Simulation summary

At the DFT (r2SCAN) level, a Si vacancy defect near the (001) Si/Si3N4 interface (5.5 Å into the Si from interface 2, at a site bonded to 4 Si) (remark: one site in one model; shallow levels aren't counted) shows a q for all EF within the Si band gap of 0.00 e.